Computed values

[r²SCAN with the RPA's correction] MgAl2GeN4 (Pmn21), neutral N vacancy (V_N): N vacancy formation energy with RPA correction = 4.88 eV
[r²SCAN with the RPA's correction] Ti4CN3 (R-3m), neutral N vacancy: N vacancy formation energy with RPA correction = 2.73 eV
[r²SCAN with the RPA's correction] Y2ScN3 (P-3m1), neutral N vacancy (V_N): N vacancy formation energy with RPA correction = 2.80 eV
[r²SCAN with the RPA's correction] Ca3SbN (Pm-3m), neutral N vacancy: N vacancy formation energy with RPA correction = 3.35 eV
[r²SCAN with the RPA's correction] ScTi3N4 (R-3m), neutral N vacancy (V_N): N vacancy formation energy with RPA correction = 2.95 eV
[r²SCAN with the RPA's correction] AlTi7N8 (Fm-3m), neutral N vacancy (V_N): N vacancy formation energy with RPA correction = 2.80 eV
[r²SCAN with the RPA's correction] Ta5Si3N (P63/mcm), neutral N vacancy (V_N): N vacancy formation energy with RPA correction = 1.69 eV
[r²SCAN with the RPA's correction] Sc2ZrN3 (P-3m1), neutral N vacancy (V_N): N vacancy formation energy with RPA correction = 4.11 eV
[r²SCAN with the RPA's correction] Ti2CuN (Cmcm), neutral N vacancy (V_N): N vacancy formation energy with RPA correction = 4.05 eV
[r²SCAN with the RPA's correction] Sc5Zr3N8 (R-3m), neutral N vacancy: N vacancy formation energy with RPA correction = 4.14 eV
[r²SCAN with the RPA's correction] SrTiN2 (P4/nmm), neutral N vacancy: N vacancy formation energy with RPA correction = 2.79 eV
[r²SCAN with the RPA's correction] rock-salt titanium mononitride (Fm-3m), neutral N vacancy (V_N): N vacancy formation energy with RPA correction = 2.84 eV